Relaxed structures from a DFT study of the aqueous cleavage of the Si-H bond of Si(OH)3-H by OH⁻ with N(CH3)4⁺; 3 further explicit waters, its parts already together

They can include metastable forms and fragments. Learned potentials proposed many of the starting structures.

The reactants' complex (4 C, 23 H, 1 N, 7 O and 1 Si atoms, singlet), relaxed in B3LYP-D4 in a continuum of water:
36
pbc="F F F"
O 1.348 2.309 0.81
Si 1.724 1.071 1.854
O 2.129 -0.287 1.123
O 0.39 0.952 2.833
H 2.812 1.578 2.739
O 2.624 -0.423 -1.421
C -0.786 0.916 -1.877
N -1.671 0.001 -1.086
C -2.229 0.742 0.092
C -2.796 -0.48 -1.952
C -0.871 -1.172 -0.604
O 2.647 2.282 -1.628
O -0.93 -1.466 2.938
O 1.187 -2.63 1.707
H 1.851 2.353 -0.039
H 1.827 -0.773 -1.845
H -0.097 0.093 2.869
H 2.406 -0.391 -0.429
H -1.387 1.761 -2.232
H -0.375 0.355 -2.724
H 0.02 1.266 -1.224
H -1.395 1.073 0.721
H -2.799 1.602 -0.277
H -2.88 0.062 0.653
H -3.429 -1.151 -1.359
H -3.372 0.389 -2.291
H -2.371 -1.015 -2.809
H -1.528 -1.825 -0.019
H -0.049 -0.801 0.017
H -0.478 -1.706 -1.477
H 2.696 1.29 -1.656
H 3.568 2.582 -1.605
H -0.194 -2.005 2.546
H -1.005 -1.768 3.856
H 1.595 -1.723 1.495
H 1.818 -3.065 2.299

The products' complex (4 C, 23 H, 1 N, 7 O and 1 Si atoms, singlet), relaxed in B3LYP-D4 in a continuum of water:
36
pbc="F F F"
O -1.668 1.803 3.613
Si -0.948 0.999 2.344
O -2.07 0.472 1.36
O 0.173 1.986 1.637
H 2.932 -1.199 2.756
O -0.054 -0.183 3.103
C -0.261 -0.305 -1.628
N 1.091 -0.907 -1.384
C 1.998 0.129 -0.793
C 1.666 -1.397 -2.678
C 0.957 -2.055 -0.43
O -2.891 1.811 -0.7
O -0.558 3.188 -0.72
O -2.442 -2.071 0.809
H -1.074 2.193 4.271
H -2.591 1.262 0.102
H -0.084 2.446 0.8
H 2.77 -1.308 2.02
H -0.144 0.547 -2.306
H -0.675 0.022 -0.668
H -0.905 -1.069 -2.079
H 2.096 0.953 -1.509
H 1.552 0.491 0.14
H 2.974 -0.331 -0.601
H 2.656 -1.825 -2.479
H 1.749 -0.546 -3.365
H 0.996 -2.159 -3.092
H 0.541 -1.678 0.511
H 1.951 -2.487 -0.262
H 0.284 -2.799 -0.871
H -1.444 2.747 -0.813
H -2.959 1.182 -1.432
H -0.754 4.131 -0.61
H 0.645 -0.605 2.582
H -3.217 -2.333 1.327
H -2.293 -1.104 1.044

An intermediate (4 C, 23 H, 1 N, 7 O and 1 Si atoms, singlet), relaxed in B3LYP-D4 in a continuum of water:
36
pbc="F F F"
O -0.34 -1.675 -2.939
Si -1.534 -0.68 -2.118
O -0.491 0.686 -2.21
O -1.4 -1.758 -0.792
H -2.586 0.151 -1.349
O 0.93 -2.921 0.171
C 0.704 1.745 3.192
N 0.069 0.907 2.124
C -0.446 -0.365 2.729
C 1.086 0.586 1.07
C -1.068 1.663 1.506
O 2.215 -1.817 -2.073
O -2.624 -0.933 -3.409
O 2.205 1.009 -2.124
H -0.267 -1.458 -3.878
H -0.892 1.465 -1.799
H -1.964 -1.475 -0.059
H 1.549 -2.569 -0.505
H -0.049 1.966 3.957
H 1.069 2.672 2.734
H 1.537 1.181 3.627
H 0.397 -0.905 3.174
H -1.188 -0.11 3.495
H -0.906 -0.965 1.936
H 1.458 1.527 0.65
H 1.903 0.022 1.534
H 0.603 -0.012 0.291
H -1.795 1.902 2.291
H -1.53 1.033 0.737
H -0.672 2.581 1.057
H 1.28 -1.804 -2.415
H 2.426 -0.861 -2.019
H 0.069 -2.544 -0.122
H -3.456 -0.46 -3.269
H 1.22 0.907 -2.193
H 2.488 1.307 -3.001

An intermediate (4 C, 23 H, 1 N, 7 O and 1 Si atoms, singlet), relaxed in B3LYP-D4 in a continuum of water:
36
pbc="F F F"
O 2.387 -1.005 -2.938
Si 0.839 -0.962 -2.392
O -0.118 -1.718 -3.482
O 0.411 0.606 -2.211
H -3.103 -0.903 -0.804
O -1.332 -2.085 0.437
C 1.163 2.029 3.141
N 1.067 1.076 1.988
C 1.2 -0.331 2.489
C 2.166 1.363 1.009
C -0.261 1.243 1.311
O -2.708 -2.094 -2.929
O 0.917 -1.763 -0.973
O -2.139 1.192 -1.665
H 2.596 -0.525 -3.752
H -1.083 -1.862 -3.272
H -0.546 0.828 -2.036
H -1.253 -1.632 1.291
H 1.061 3.051 2.757
H 2.139 1.896 3.622
H 0.355 1.804 3.846
H 1.142 -1.01 1.632
H 2.168 -0.43 2.993
H 0.381 -0.529 3.19
H 2.079 0.658 0.175
H 2.052 2.393 0.65
H 3.128 1.239 1.52
H -1.052 1.025 2.038
H -0.312 0.546 0.47
H -0.343 2.276 0.954
H -2.901 -3.029 -2.758
H -2.897 -1.626 -2.05
H -2.072 -1.589 -0.049
H 0.082 -1.872 -0.437
H -2.655 1.4 -2.46
H -2.557 0.34 -1.305
